Calculated properties

Compound  Functional  Remark  Result
Sb substituting for Se in free-standing monolayer 2H-WSe2  HSE06  a lower bound, as the guest's own compounds aren't counted; not checked against measurements  formation energy when neutral (W-rich, with Sb from solid Sb) 1.45 eV; formation energy when neutral (Se-rich, with Sb from solid Sb) 2.42 eV
WS2 (2H, freestanding monolayer, 4% biaxial tension) with C in place of one S atom  r2SCAN+rVV10  a lower bound, as the guest's own compounds aren't counted; not checked against measurements  formation energy when neutral (W-rich, with C from graphite) 2.58 eV; formation energy when neutral (S-rich, with C from graphite) 3.77 eV